Within r²SCAN, an O atom (bonded to 1 In and 3 Zn; 3.04 Å from the defect) at interstitial H (charge +1; as a hydroxyl; nearest metals Zn at 2.2 Å, In at 2.5 Å, In at 2.7 Å, Zn at 2.8 Å and Zn at 2.9 Å) in amorphous InZnO_x (In/Zn = 1/2) (remark: not checked against measurements; a learned potential made the glass; without the cell's charged background, about 0.2 eV higher per unit of positive charge; with the core hole its sign may differ) is found to have an initial-state O 1s core-level binding energy shift relative to the O average in the defect-free film of 0.19 eV and a ΔEB(O 1s, initial state) with respect to the same site in the defect-free cell of -0.26 eV.
Within r²SCAN, an O atom (bonded to 2 In and 1 Ga; 1.59 Å from the defect) at interstitial H (charge +1; as a hydroxyl; nearest metals Ga at 2.4 Å, Ga at 2.5 Å, In at 2.6 Å, Ga at 2.9 Å and In at 3.3 Å) in amorphous In-Ga oxide (In:Ga = 1:2) (remark: not checked against measurements; a learned potential made the glass; includes a lasting rearrangement of the glass; without the cell's charged background, about 0.2 eV higher per unit of positive charge; with the core hole its sign may differ) is found to have an initial-state O 1s core-level binding energy shift relative to the O average in the defect-free film of -0.24 eV and a ΔEB(O 1s, initial state) with respect to the same site in the defect-free cell of -0.06 eV.
An O atom (bonded to 3 In and 1 Zn; 2.84 Å from the defect) at an O vacancy (charge +2; the missing O was bonded to 2 In and 2 Zn; nearest metals Zn at 2.1 Å, In at 2.2 Å, In at 2.3 Å, Zn at 2.5 Å and Ga at 2.7 Å) in amorphous InGaZnO4 quenched at 3 K/ps was studied in r²SCAN (remark: not checked against measurements; a learned potential made the glass; includes a lasting rearrangement of the glass; without the cell's charged background, about 0.2 eV higher per unit of positive charge; with the core hole its sign may differ), where its initial-state O 1s core-level binding energy shift relative to the O average in the defect-free film equals 0.02 eV and its ΔEB(O 1s, initial state) with respect to the same site in the defect-free cell equals -0.21 eV.
Within r²SCAN, an O atom (bonded to 4 In; 3.05 Å from the defect) at interstitial H (charge +1; as a hydroxyl; nearest metals In at 2.6 Å, In at 2.6 Å, In at 2.6 Å, Ga at 2.7 Å and In at 2.8 Å) in amorphous phase of In-Ga-Zn-O with 3:1:1 cation stoichiometry (remark: not checked against measurements; a learned potential made the glass; includes a lasting rearrangement of the glass; without the cell's charged background, about 0.2 eV higher per unit of positive charge; with the core hole its sign may differ) is found to have an initial-state O 1s core-level binding energy shift relative to the O average in the defect-free film of 0.25 eV and a ΔEB(O 1s, initial state) with respect to the same site in the defect-free cell of 0.07 eV.
Within r²SCAN, an O atom (neighbours In at 2.13 Å (which has 4 O), In at 2.21 Å (5 O), In at 2.38 Å (6 O), In at 2.40 Å (5 O); 2.5 Å from the defect) at an O vacancy (charge +2; the missing O was bonded to 4 In; nearest metals In at 2.3 Å, In at 2.5 Å, In at 2.5 Å, In at 3.1 Å and In at 3.6 Å) in amorphous phase of In-Ga-Zn-O with 10:1:1 cation stoichiometry (remark: not checked against measurements; a learned potential made the glass; without the cell's charged background, about 0.2 eV higher per unit of positive charge; with the core hole its sign may differ) is found to have an initial-state O 1s core-level binding energy shift relative to the O average in the defect-free film of 0.71 eV and a ΔEB(O 1s, initial state) with respect to the same site in the defect-free cell of 0.68 eV.
An O atom (bonded to 3 In; 2.91 Å from the defect) at interstitial H (charge +1; as a hydroxyl; nearest metals In at 2.6 Å, In at 2.7 Å, In at 2.7 Å, In at 2.9 Å and In at 2.9 Å) in amorphous form of In2O3 was studied in r²SCAN (remark: not checked against measurements; a learned potential made the glass; without the cell's charged background, about 0.2 eV higher per unit of positive charge; with the core hole its sign may differ), where its initial-state O 1s core-level binding energy shift relative to the O average in the defect-free film equals -0.17 eV and its ΔEB(O 1s, initial state) with respect to the same site in the defect-free cell equals 0.10 eV.
Within r²SCAN, an O atom (bonded to 1 Ga and 3 Zn; 2.65 Å from the defect) at an O vacancy holding one H (charge -1; as H on metal; the missing O was bonded to 2 Ga and 1 Zn; nearest metals Ga at 1.4 Å, Ga at 2.0 Å, Zn at 2.0 Å, Ga at 3.3 Å and Ga at 3.5 Å) in amorphous GaZnO_x (Ga/Zn = 1/1) (remark: not checked against measurements; a learned potential made the glass; metals trap two of the electrons; includes a lasting rearrangement of the glass; without the cell's charged background, about 0.2 eV higher per unit of positive charge; with the core hole its sign may differ) is found to have an initial-state O 1s core-level binding energy shift relative to the O average in the defect-free film of 0.53 eV and a ΔEB(O 1s, initial state) with respect to the same site in the defect-free cell of -0.04 eV.
Within r²SCAN, an O atom (neighbours Ga at 1.86 Å (which has 4 O), Ga at 1.96 Å (4 O), Zn at 2.06 Å (5 O), Ga at 2.13 Å (6 O); 2.61 Å from the defect) at an O vacancy holding one H (charge +1; as H on metal; the missing O was bonded to 3 Ga; nearest metals Ga at 1.8 Å, Ga at 2.1 Å, Ga at 2.9 Å, Ga at 3.1 Å and Ga at 3.7 Å) in amorphous Ga-Zn oxide (Ga:Zn = 5:1) (remark: not checked against measurements; a learned potential made the glass; includes a lasting rearrangement of the glass; without the cell's charged background, about 0.2 eV higher per unit of positive charge; with the core hole its sign may differ) is found to have an initial-state O 1s core-level binding energy shift relative to the O average in the defect-free film of 0.59 eV and a ΔEB(O 1s, initial state) with respect to the same site in the defect-free cell of 0.97 eV.
Within r²SCAN, an O atom (bonded to 3 In and 1 Zn; 3.00 Å from the defect) at interstitial H (charge -1; as a hydroxyl; nearest metals Zn at 2.4 Å, Zn at 2.5 Å, Ga at 2.9 Å, Ga at 3.2 Å and In at 3.3 Å) in amorphous phase of In-Ga-Zn-O with 3:1:2 cation stoichiometry (remark: not checked against measurements; a learned potential made the glass; it may ionize in a larger cell; metals trap two of the electrons, and in HSE06 such forms are almost never as stable as charge +1; includes a lasting rearrangement of the glass; without the cell's charged background, about 0.2 eV higher per unit of positive charge; with the core hole its sign may differ) is found to have an initial-state O 1s core-level binding energy shift relative to the O average in the defect-free film of -0.24 eV and a ΔEB(O 1s, initial state) with respect to the same site in the defect-free cell of -0.38 eV.
Within r²SCAN, an O atom (bonded to 3 In and 1 Zn; 3.87 Å from the defect) at an O vacancy with one H 2.0 Å away (charge -1; as H on metal; the missing O was bonded to 1 In and 3 Zn; the metals nearest to the vacant site are In at 1.6 Å, Zn at 1.9 Å, Zn at 2.1 Å, Zn at 2.6 Å and Zn at 3.3 Å) in amorphous In-Zn oxide (In:Zn = 1:1) (remark: not checked against measurements; a learned potential made the glass; it may ionize in a larger cell; metals trap two of the electrons, and in HSE06 such forms are almost never as stable as charge +1; without the cell's charged background, about 0.2 eV higher per unit of positive charge; with the core hole its sign may differ) is found to have an initial-state O 1s core-level binding energy shift relative to the O average in the defect-free film of 0.50 eV and a ΔEB(O 1s, initial state) with respect to the same site in the defect-free cell of 0.07 eV.
Within r²SCAN, an O atom (of a hydroxyl; neighbours Zn at 2.07 Å (which has 4 O), In at 2.22 Å (6 O), In at 2.35 Å (6 O); H at 0.974 Å; 0.97 Å from the defect) at interstitial H (charge +1; as a hydroxyl; nearest metals Zn at 2.4 Å, In at 2.5 Å, Zn at 2.5 Å, In at 2.6 Å and Zn at 3.0 Å) in amorphous InZnO_x (In/Zn = 1/3) (remark: not checked against measurements; a learned potential made the glass; without the cell's charged background, about 0.2 eV higher per unit of positive charge; with the core hole its sign may differ) is found to have an initial-state O 1s core-level binding energy shift relative to the O average in the defect-free film of 1.36 eV and a ΔEB(O 1s, initial state) with respect to the same site in the defect-free cell of 1.64 eV.
Within r²SCAN, an O atom (bonded to 3 In and 1 Zn; 2.90 Å from the defect) at an O vacancy holding one H (charge -1; as H on metal; the missing O was bonded to 3 In and 1 Zn; nearest metals In at 1.9 Å, In at 2.1 Å, In at 2.6 Å, Zn at 2.7 Å and In at 2.9 Å) in amorphous In-Zn oxide (In:Zn = 2:1) (remark: not checked against measurements; a learned potential made the glass; it may ionize in a larger cell; metals trap two of the electrons, and in HSE06 such forms are almost never as stable as charge +1; without the cell's charged background, about 0.2 eV higher per unit of positive charge; with the core hole its sign may differ) is found to have an initial-state O 1s core-level binding energy shift relative to the O average in the defect-free film of -0.03 eV and a ΔEB(O 1s, initial state) with respect to the same site in the defect-free cell of -0.22 eV.